formula, symmetry, case, method, calculated bandgap [eV]
tetragonal ordered Sn0.5Si0.5C, "P-4m2, no. 115", "(100) biaxial strain, ε = +0.5%", GW (G₀W₀@PBE), 1.63